First-principles data

formula & symmetry & system & method & remark & result \\
\hline
ordered CdSe0.5Te0.5 & P3m1, no. 156 & - & bond-order (force field) & - & cell volume per atom 31 Å³/atom \\
Ni3Cl5Br & Cm, no. 8 & two-dimensional (2D) nanosheet, number of layers: 1 & rev-vdW-DF2 & doubtful & electron affinity 5.7 eV \\
Al6S7 & P2_1/m, no. 11 & - & DFT (r2SCAN) & doubtful: it includes the strain energy of another functional's geometry & enthalpy of formation -1.0 eV atom⁻¹ \\
Li2PdH4 & I4/mmm, no. 139 & - & DFT (PBEsol) & - & unit-cell parameter a 4.780 Å; length of lattice vector c 5.591 Å \\